Calculated properties

At the DSH level, Mg₃ZnSn₂O₈ (P3̄m1, #164) shows a theoretical band gap of 4.76 eV.